First-principles data

formula; space group; system; experimental value; method; remark; effective mass of electrons [mₑ]
Mg2Ge3ZnO6; #6; -; -; rev-vdW-DF2; -; 0.59
Sn2CsBr5; #140; ε_[110] = -3%, uniaxial; -; DFT (PBEsol); doubtful; 0.40
AuAgBr4; #12; -; -; r²SCAN+D3(BJ); doubtful: the gap is so narrow that the bands may be inverted; 0.71
Ga3Ca3Si2SbO14; #150; +3% equibiaxial strain in (0001); -; r2SCAN meta-GGA; -; 0.44
Cu2YLaO4; #164; -; -; SCAN; -; 0.84
pyrite PtN2; -; -0.8% equibiaxial strain in (001); -; HISS; doubtful; 0.62
GaInS3; #36; -2.4% equibiaxial strain in (010); -; rev-vdW-DF2; -; 0.21
Ta2Se5; #59; under biaxial strain of -3% in the (001) plane, other dimensions fixed; -; GLLB-SC; -; 0.35
ilmenite-type MgGeO3; #148; -; -; optPBE-vdW; -; 0.34
Ba2H3Br; #164; -; -; vdW-DF3-opt1; -; 0.53
C6Al2Cl10N2Te4; #2; -; -; r²SCAN+rVV10; doubtful; 1.37
BaPb2Te3; P-3m1; +0.5% biaxial strain in the (0001) plane; -; rMS-RPBEl; -; 0.20
AgC4N3; Ima2; +1.6% biaxial strain in the (010) plane, other dimensions held; -; rev-vdW-DF2; doubtful; 4.54
IrLi2CuH6; #164; -; -; DFT-LDA; -; 0.51
alpha-Bi2Te3; -; ε_[0001] = +2.4%, uniaxial; unstrained Bi2Te3 (tetradymite, R-3m): electron mass = 0.58 m_e (density-of-states); rVV10; -; 0.09
cubic perovskite TiBaO3; -; -; TiBaO3 (P4mm): electron mass = 6.5 m_e (n-type); r2SCAN meta-GGA; -; 0.64
Na2ZnBr4; Cmmm; +2% biaxial strain in the (001) plane, other dimensions held; -; r2SCAN meta-GGA; -; 0.41
ZnHgCd4Te6; #156; -; -; DFT (PBEsol); doubtful: the gap is so narrow that the bands may be inverted; 0.03
FeLa2LiO6; #148; ε_[0001] = -0.75%, uniaxial; -; HSE06 hybrid DFT; not the ground state; 1.58
ZnPb5STe5; #156; -; -; r2SCAN meta-GGA; -; 0.45
C17H22B10; #2; at p = 1 GPa; -; r²SCAN+D3(BJ); doubtful; 4.01
C2H6Hg; #14; -; -; AM05; -; 0.88
C9H4Cl3IO; #2; at p = 3 GPa; -; r²SCAN+D3(BJ)-ATM; doubtful; 1.92
GeFBr; #11; -; -; HSE06 hybrid DFT; -; 0.32
hexagonal ZnTe; #186; -0.8% equibiaxial strain in (10-10); unstrained ZnTe (F-43m): electron mass = 0.116 m_e (magneto-optical); HSE06 hybrid DFT; -; 0.12
SnHgLi2S2Se2; #42; -; -; revTPSS; -; 0.18
AuKC2N2; #166; -; -; MS2; -; 0.78
CrMgRbBr6; #149; -; -; DFT (PBEsol); doubtful: two programs disagree under PBEsol; 7.03
CuGaSTe; Cc; -; -; LAK; -; 0.15
C18H16O4S2; #14; at p = 4 GPa; -; DFT-LDA; doubtful; 4.72
hexagonal TiZnO3; -; +3% equibiaxial strain in (0001); -; r2SCAN meta-GGA; doubtful; 3.07
Na2AlBSe4; I-4; -; -; r²SCAN-L; -; 0.25